Calculated properties

Rh5AuGa4 in R-3m
functional: r²SCAN
decomposition energy for Ga(s) release: 1.46 eV per Ga atom

Rh6CuGa5 in Cmmm
functional: r²SCAN
decomposition energy for Ga(s) release: 1.54 eV per Ga atom

Rh6Ga5 in Immm
functional: r²SCAN
decomposition energy for Ga(s) release: 1.44 eV per Ga atom